Simulation summary

At the r2SCAN level, Ni at the coincidence-site-lattice interface Cu(111)/bcc Ta(110) (most stable site, one solute atom per 0.78 nm², matched at 14:10 surface cells, rotated by 10.2°, Ta strained by 3.1% and -2.7%) (remark: an idealized interface, with no sites tried inside the Ta) shows a smallest Ni-Cu spacing around the Ni solute of 2.45 angstrom, a smallest Ni-Ta spacing around the Ni solute of 2.50 angstrom, a Bader charge on the Ni solute atom of -0.37 e and a V_Voronoi of the Ni solute of 13.0 Å3.